Computed values

Q: What does HSE06 give for SrMg<sub>2</sub>O<sub>3</sub> (No. 36)?
A: The calculated least direct gap is 5.06 eV and the density is 3.57 g/cm³.